First-principles data

formula & space group & system & method & result \\
\hline
orthorhombic ZnRhMg & Amm2 & +3% (100) biaxial strain & v2-sregTM & density of states within about 0.2 eV of the Fermi level 0.260 states/eV per atom \\
monoclinic ordered SrMgAuSi0.5Ge1.5 & C2 & - & PBEsol & bulk modulus 68 GPa \\
Ni2AlGa & P4/mmm & - & HSE12 & lowest optical phonon at the zone centre (negative if imaginary) 115.3 cm⁻¹ \\
rhombohedral ordered In0.5Al0.5P0.25Sb0.75 & R3m & -3% (0001) biaxial strain & PET-OMat-S (machine-learned potential) & lowest optical phonon at the zone centre (negative if imaginary) 25.56 cm⁻¹ \\
tetragonal Al5ZrTi2 & I4/mmm & - & LDA & density of states within about 0.2 eV of the Fermi level 0.511 states/eV per atom \\
tetragonal SnZn3Te4 & I-42m & - & PBEsol0 & volume 31.5 Å³ per atom \\
tetragonal HgO & I4/m & - & r²SCAN & lowest optical phonon at the zone centre (negative if imaginary) 44.10 cm⁻¹; mean lattice thermal conductivity at 300 K 2.314 W/(m K); lattice thermal conductivity across the c axis at 300 K 2.848 W/(m K); lattice thermal conductivity along the c axis at 300 K 1.247 W/(m K); mean lattice thermal conductivity at 300 K with a single isotope of each element 2.319 W/(m K) \\
orthorhombic ZrHf2N & Cmmm & uniaxial strain ∥ [010]: +2.4% & r²SCAN+rVV10 & volume 17.7 Å³ per atom \\